r2SCAN+rVV10 gives monoclinic SnLa2Se4 (C2/m, monoclinic) a main component V_zz of the EFG tensor at La of 7.35 ×10²¹ V/m², a η_Q(La) of 0.60, a modulus of the lanthanum nuclear quadrupole coupling e²Qq/h of 36.6 MHz, a highest nuclear quadrupole resonance frequency of lanthanum of 7.55 MHz, a main component V_zz of the EFG tensor at Sn of -4.63 ×10²¹ V/m² and a η_Q(Sn) of 0.07. r2SCAN gives rhombohedral Rh4MgYSb2 (R-3m, rhombohedral) a ρλ product along the least favorable axis of 16.6 ×10⁻¹⁶ Ω m². HSE06 gives tetragonal Ca4GeS5 (I4, tetragonal) a computed band gap of 2.93 eV. r2SCAN+U predicts that pyrochlore Mn2Yb2O7 has an O 2p orbital occupancy per atom of 4.9 and a normalized first moment of the occupied O 2p projected density of states about the VBM of -2.90 eV. r2SCAN gives MgNiCu (Imma) an elastic constant C11 of 200 GPa, an elastic constant C12 of 74.8 GPa, an elastic constant C13 of 87.8 GPa, an elastic constant C22 of 188 GPa, an elastic constant C23 of 99.3 GPa and an elastic constant C33 of 177 GPa. r2SCAN predicts that monoclinic AuCu2Ca2 (C2/m, monoclinic) has an elastic constant C11 of 85.8 GPa, an elastic constant C12 of 45.1 GPa, an elastic constant C13 of 41.0 GPa, an elastic constant C22 of 85.2 GPa, an elastic constant C23 of 42.4 GPa and an elastic constant C33 of 74.1 GPa. HSE06 gives cubic Mn7SmO12 (Im-3, cubic) (remark: 4f levels left out) a computed single-spin-channel band gap of 5.11 eV. r2SCAN+rVV10 predicts that C18H16O4 (P21) has a distance between the nearest carbon and hydrogen atoms of 1.08 Å, a distance between the nearest carbon and oxygen atoms of 1.21 Å and a NN C–C separation of 1.35 Å. r2SCAN+U gives cubic VMgTl2F6 (Fm-3m, cubic) an electron effective mass of 0.44 m0. r2SCAN predicts that monoclinic Bi2Zr2Hf3 (C2/m, monoclinic) has a Bi 6p orbital occupancy per atom of 3.6 and a centre of gravity of the occupied Bi 6p states with respect to the Fermi energy of -3.56 eV. r2SCAN predicts that tetragonal Ga3Pd4Ca2Ge (P-4m2, tetragonal) (remark: metallic, and in good metals electrons carry most of the heat) has a K/μ of 6.44, a compressional wave velocity of 3.67 km s⁻¹, a speed of sound (transverse waves) of 1.32 km s⁻¹, an average speed of sound of 1.50 km s⁻¹, a characteristic Debye temperature Θ of 168 K and a minimum lattice contribution to the thermal conductivity of 0.50 W m⁻¹ K⁻¹. r2SCAN gives tetragonal Cu2Pd5Sr2Sb (P4/mbm, tetragonal) a mean atoms-in-molecules (AIM) charge on Sr of 1.35 e, a mean atoms-in-molecules (AIM) charge on Pd of -0.53 e, a mean atoms-in-molecules (AIM) charge on Cu of -0.04 e and a mean atoms-in-molecules (AIM) charge on Sb of 0.04 e. r2SCAN gives tetragonal TiPrNaO4 (P4/nmm, tetragonal) a bulk elastic modulus of 125 GPa. HSE06 predicts that Ba2CoNbO6 (I4/mmm) has a computed band gap of 2.59 eV. r2SCAN+rVV10 predicts that orthorhombic ZnLaRbS3 (Cmcm, orthorhombic) has a volume per atom of 27.6 A^3/atom. r2SCAN+rVV10 predicts that LiCdPSe4 (I-4) has an energy offset between the first and second valence bands of 0.49 eV. r2SCAN predicts that monoclinic KZnBH4Cl2 (P2_1/m, monoclinic) has an average Bader volume of K of 22.5 Å3, an average Bader volume of Zn of 12.4 Å3, an average Bader volume of B of 4.1 Å3, an average Bader volume of H of 11.5 Å3 and an average Bader volume of Cl of 32.8 Å3. r2SCAN gives monoclinic PdLi2NaF8 (P2/m, monoclinic) a convex hull distance ΔE_hull of 43 meV per atom, an atomisation energy per atom of 3.48 eV per atom and a mass per unit volume of 3.51 g/cm3. r2SCAN+rVV10 gives hexagonal SnNaSb (P6_3mc, hexagonal) an E_f of -0.31 eV per atom. r2SCAN predicts that tetragonal Ga2CuPtLa (P4/nmm, tetragonal) has a plasma frequency of 4.13 eV, a r.m.s. Fermi speed of 4.74 ×10⁵ m/s, an interconnect figure of merit ρλ of 14.5 ×10⁻¹⁶ Ω m², a min. plasma freq. of 3.65 eV, a largest intraband plasma frequency of 4.35 eV and an electrical resistivity times electron mean free path (ρ·λ) for transport along the best axis of 12.7 ×10⁻¹⁶ Ω m². r2SCAN+rVV10 gives monoclinic Pu2CeRb3S6 (C2/m, monoclinic) an opposite-spin valence band edge below the VBM of 2.17 eV and an opposite-spin conduction band edge above the CBM of 0.81 eV. r2SCAN predicts that orthorhombic ZnHgCsF6 (Imma, orthorhombic) has a mean atoms-in-molecules (AIM) charge on Cs of 0.95 e, a mean atoms-in-molecules (AIM) charge on Hg of 1.52 e, a mean atoms-in-molecules (AIM) charge on Zn of 1.62 e and a mean atoms-in-molecules (AIM) charge on F of -0.68 e. r2SCAN+rVV10 gives monoclinic PtPdBa4Cl2 (P2/m, monoclinic) an average Bader volume of Ba of 29.7 Å3, an average Bader volume of Pd of 39.4 Å3, an average Bader volume of Pt of 40.6 Å3 and an average Bader volume of Cl of 35.8 Å3. r2SCAN+rVV10 gives orthorhombic Rh3Cs2S4 (Fmmm, orthorhombic) a volume per atom of 25.1 A^3/atom.